Computed values

AM05 gives intermetallic TiNb₂Cd [P4₂/mmc] a density of states within about 0.2 eV of the Fermi level of 1.388 states/eV per atom.
DFT (LDA) predicts that intermetallic CoCu₃ [Cmmm] (at the lattice parameters of CoPt₃) has a density of states within about 0.2 eV of the Fermi level of 1.086 states/eV per atom, a mean Fermi velocity of 2.414 10⁵ m/s, a spin polarisation near the Fermi level of -70.26 %, a largest spin moment on one atom of 1.629 μB and an orbital moment of the most magnetic element of 0.166 μB.
DFT-r2SCAN gives intermetallic Au₂AgSn₄ [R3̄m] a density of states within about 0.2 eV of the Fermi level of 0.385 states/eV per atom.
DFT-PBEsol gives intermetallic WMoRuNi [Pmm2] (-0.8% uniaxial deformation along [010]) a density of states within about 0.2 eV of the Fermi level of 0.937 states/eV per atom, a mean Fermi velocity of 3.453 10⁵ m/s, an energy relative to the unstrained cell of 1.054 meV/atom and a uniaxial stress, positive in tension of -3.025 GPa.